Calculated properties

Crystal	Symmetry	Method	Remark	Magnetic moment per atom [Bohr magnetons per atom]
Y2MnO5	C2/m	r2SCAN meta-GGA	the magnetic order is undecided	0.38
Ni3CuO4	I4/mcm	r²SCAN+U	-	0.00
Si6BAs	R3m	r2SCAN meta-GGA	-	0.00
Ru4Co2V2Ta3TiCaSb7	P1	r2SCAN meta-GGA	-	0.00